Simulation summary

formula	space group	system	method	remark	result
orthorhombic Cd2Sn2SSe3	Pmm2	-	MS2	-	theoretical VBM–CBM gap 0.00 eV
LaScSe2	R3m	on the lattice of YScSe2	HISS	-	electronic DOS in a window of about ±0.2 eV centered on the Fermi energy 0.223 states/eV per atom; average band velocity magnitude at EF 3.805 10⁵ m/s
tetragonal ordered AlP0.2Sb0.8	I-4	under biaxial strain of -2.4% in the (001) plane	LAK	-	volume 27.6 Å³ per atom
tetragonal VNi	P4/mmm	-	WC+SOC	-	electronic DOS in a window of about ±0.2 eV centered on the Fermi energy 0.926 states/eV per atom; average band velocity magnitude at EF 3.656 10⁵ m/s
TaWN2	P31m	-	PBEsol	doubtful	phonon-limited basal-plane resistivity at 300 K 96.65 μΩ cm; e-ph resistivity at 300 K (I ∥ c) 97.28 μΩ cm; electron-phonon mass enhancement parameter λ 1.321; electronic mean free path at T = 300 K 1.369 nm
orthorhombic ordered Sn0.5Si0.5O2	Cmmm	-	PET-OMat-S+D3(BJ) (machine-learned potential)	-	lattice thermal conductivity (κxx + κyy + κzz)/3 at 300 K 28.27 W/m-K; lattice thermal conductivity (κxx + κyy + κzz)/3 at 300 K with one isotope per element 29.37 W/m-K
K2HfCl2I4	C2/m	-	GW (G0W0 from PBEsol)	-	theoretical VBM–CBM gap 4.06 eV
NbNiGe	I4/mmm	-	PBEsol	-	volume 14.0 Å³ per atom